DFT results

According to r²SCAN with spin–orbit coupling, full-Heusler Rh2MnSb (Fm-3m) has a spin contribution to the magnetization of 1.05 T.
At the r²SCAN with spin–orbit coupling level, cubic chromium mononitride (F-43m) shows a spin contribution to the magnetization of 1.18 T.